Calculated properties

Cd4HgSSe4 [R3m]; DFT (PBEsol) (remark: without LO-TO splitting); highest phonon wavenumber at q = 0 (without LO–TO splitting) 270 1/cm
Pd5Au [P4/mmm]; EAM (force field) (remark: without LO-TO splitting); highest phonon wavenumber at q = 0 (without LO–TO splitting) 204 1/cm
SnSi5 [C2/m, No. 12]; DFT (PBEsol) (remark: without LO-TO splitting); highest phonon wavenumber at q = 0 (without LO–TO splitting) 492 1/cm
Na3LuI6 [R3, No. 146]; PET-MAD-S 1.6+D3(BJ) (machine-learned potential) (remark: without LO-TO splitting); highest phonon wavenumber at q = 0 (without LO–TO splitting) 158 1/cm